Calculated properties

Calculations on a thermal Ti(CH$_{3}$)Cl$_{3}$–Si$_{2}$H$_{6}$ ALD cycle for TiSi$_{2}$ on the Si/Ti-terminated (131) face of C54-TiSi$_{2}$ (a < b < c) (doses: 10 Pa for 2 s then 100 Pa for 10 s, with 5 s purges) with a mean-field microkinetic model on r2SCAN+rVV10//rev-vdW-DF2 (worse than guessing on published processes) (remark: this model missed its lab check; growth from the precursor alone may be false; the model has no sink for the precursor's carbon, so any that stays limits growth; saturation is unsure, as dense layers rebuild the surface; no growth of TiSi2, with solid C favoured; that may be false, as this functional puts deposition too far uphill) yield a net growth per cycle (GPC) of Si at 300 °C of 0.00 atoms/nm², a net growth per cycle (GPC) of Ti at 300 °C of 0.00 atoms/nm², a net growth per cycle (GPC) of Si at 400 °C of 0.00 atoms/nm² and a net growth per cycle (GPC) of Ti at 400 °C of 0.00 atoms/nm².

With a mean-field microkinetic model on optB88-vdW//rev-vdW-DF2 (worse than guessing on published processes), we obtain for thermal ALD of TiSi onto the Si-terminated TiSi(210) substrate (b < c < a axis convention) from Ti(N(CH$_{3}$)$_{2}$)4, then SiH$_{4}$ (doses: 10 Pa for 2 s then 100 Pa for 10 s, with 5 s purges) (remark: this model missed its lab check; growth from the precursor alone may be false; the model has no sink for the precursor's carbon, so any that stays limits growth; saturation is unsure, as dense layers rebuild the surface; no growth of TiSi, with solid SiC favoured; that may be false, as this functional puts deposition too far uphill) a net growth per cycle (GPC) of Si at 100 °C of 0.00 atoms/nm² and a net growth per cycle (GPC) of Ti at 100 °C of 0.00 atoms/nm².

Calculations on thermal ALD of Ti5Si3 on Si/Ti-terminated Ti5Si3(0001) from Ti(N(CH3)2)2Cl2, then SiH4, then H2 (doses: 10 Pa for 2 s then 100 Pa for 10 s then 100 Pa for 10 s, with 5 s purges) with a mean-field microkinetic model on rev-vdW-DF2 (worse than guessing on published processes) (remark: this model missed its lab check; growth from the precursor alone may be false; the model has no sink for the precursor's carbon, so any that stays limits growth; no growth of Ti5Si3, with solid TiC favoured; that may be false, as this functional puts deposition too far uphill) yield a net growth per cycle (GPC) of Si at 100 °C of 0.00 atoms/nm² and a net growth per cycle (GPC) of Ti at 100 °C of 0.00 atoms/nm².

Calculations on thermal ALD of ZrSi$_{2}$ on Si-terminated ZrSi$_{2}$(021) (axes c < a < b) from ZrBr$_{4}$, then SiCl$_{4}$, then H$_{2}$ (doses: 10 Pa for 2 s then 100 Pa for 10 s then 100 Pa for 10 s, with 5 s purges) with a mean-field microkinetic model on optB88-vdW//rev-vdW-DF2 (worse than guessing on published processes) (remark: this model missed its lab check; no growth of ZrSi2; that may be false, as this functional puts deposition too far uphill; not yet steady) yield a net growth per cycle (GPC) of Si at 300 °C of -0.0087 atoms/nm² and a net growth per cycle (GPC) of Zr at 300 °C of -0.0072 atoms/nm².

Calculations on thermal ALD of CoSi2 on Si-terminated CoSi2(111) from Co(acac)2, then SiH3CH3 (doses: 10 Pa for 2 s then 100 Pa for 10 s, with 5 s purges, acac: acetylacetonate) with a mean-field microkinetic model on optB88-vdW//rev-vdW-DF2 (worse than guessing on published processes) (remark: this model missed its lab check; growth from the precursor alone may be false; the model has no sink for the precursor's carbon, so any that stays limits growth; saturation is unsure, as dense layers rebuild the surface; no growth of CoSi2, with solid SiO2 favoured; that may be false, as this functional puts deposition too far uphill) yield a net growth per cycle (GPC) of Si at 400 °C of 0.0075 atoms/nm².

Calculations on thermally activated (plasma-free) ALD of WSi$_{2}$ on tetragonal WSi$_{2}$(112) with Si termination, half-cycles in the order WCl$_{5}$, SiH$_{2}$Cl$_{2}$ (doses: 10 Pa for 2 s then 100 Pa for 10 s, with 5 s purges) with a mean-field microkinetic model on RPBE//rev-vdW-DF2 (worse than guessing on published processes) (remark: this model missed its lab check; some by-products' volatility is assumed; saturation is unsure, as dense layers rebuild the surface; no growth of WSi2; that may be false, as this functional puts deposition too far uphill) yield a net growth per cycle (GPC) of Si at 100 °C of -0.012 atoms/nm² and a net growth per cycle (GPC) of W at 100 °C of 0.00 atoms/nm².